First-principles data

At the hybrid DFT (HSE06) level, HgCd5Se3Te3 [Pm] shows an E_form of -0.58 eV atom⁻¹.
At the DFT-PBEsol level, monoclinic AgCdSbS4 [No. 5] (C2 ordering) shows an energy difference ΔE with respect to the I-4 ordered configuration of 135.2 meV per atom.
According to vdW-DF, tetragonal Na2ScRuO6 [No. 139] has an electronic DOS in a window of about ±0.4 eV centered on the Fermi energy of 0.395 states/eV per atom.
At the DFT-PBEsol level, rhombohedral BaGe7P12 [No. 148] ((0001)-plane biaxial strain: +2%) shows a cell volume per atom of 21.8 Å³/atom.
At the DFT-PBEsol level, tetragonal Be2SnPbSb4 [No. 82] shows an E_form of 0.10 eV atom⁻¹.
At the TPSSh level, tetragonal Ba5Bi2O2 [No. 123] shows a calculated direct band gap of 0.675 eV.
According to PBEsol+SOC, trigonal LaMnSbO6 [No. 149] (6 GPa) has a highest spin magnetic moment among all atomic sites of 2.670 μB and a maximum absolute local orbital moment of 0.022 μB.
At the SCAN level, trigonal BaAl2V2O8 [No. 147] (same cell size and shape as BaAl2Zr2O8) shows a net magnetic moment μ of 0.15 μ_B/atom.
According to EAM (force field), cubic Ti2MoCu [No. 225] has a cell volume per atom of 15.9 Å³/atom.
At the DFT-PBEsol level, orthorhombic Ge2TiSiO8 [No. 47] shows a calculated band gap E_g of 1.31 eV.
According to hybrid DFT (HSE06), trigonal CsAsO2 [No. 152] has an effective mass of electrons of 0.71 m₀.
At the MS2 level, MgZn3STe3 [Amm2] (+2% uniaxial strain along [100]) shows a calculated band gap E_g of 0.78 eV.
According to vdW-DF-cx, tetragonal Sc4ZrAg5 [No. 123] has an electronic DOS in a window of about ±0.2 eV centered on the Fermi energy of 0.971 states/eV per atom.
According to PBEsol+DMFT, V3AlN [Cmcm] has a largest long-lived d-shell local moment in the paramagnetic state of 0.268 μB, a largest instantaneous d-electron local moment of 1.873 μB and a quasiparticle mass enhancement of 1.373.
According to DFT-PBEsol, tetragonal HfWAg [No. 129] has an E_form of -0.06 eV atom⁻¹.
At the hybrid DFT (HSE06) level, triclinic HgGa2Te2Se2 [No. 1] shows a calculated band gap E_g of 1.54 eV.